Calculated properties

| Formula | Symmetry | Method | Result |
|---|---|---|---|
| Sr6Zn5 | Immm | r2SCAN | log moment slope with log volume 3.24; hydrostatic bulk modulus 24.1 GPa |
| Ti5C4N | R-3m | r2SCAN | elastic constant (C11) 544 GPa; elastic constant (C12) 130 GPa; elastic constant (C13) 134 GPa; elastic constant (C33) 541 GPa; elastic constant (C44) 205 GPa; elastic constant (C14) -1.3 GPa |